LiFePO4 in Fdd2, orthorhombic, spin polarisation off by LAK => theoretical smallest direct gap 1.092 eV